First-principles data

F12K6Tl (R-3, No. 148)
functional: r2SCAN meta-GGA
electron DOS effective mass: 6.5 m₀
N_C (300 K): 4.1e+20 per cm³
splitting between the lowest CB and the next like-spin CB: 0.00 eV
separation between E_c↑ and E_c↓: 3.31 eV
effective mass of a hole (m*_h): 16 m₀
hole DOS effective mass: 18 m₀

GeMgNb (P4/nmm, No. 129)
functional: r2SCAN meta-GGA
average QTAIM charge of Mg: 1.58 e
average QTAIM charge of Nb: 0.34 e
average QTAIM charge of Ge: -1.92 e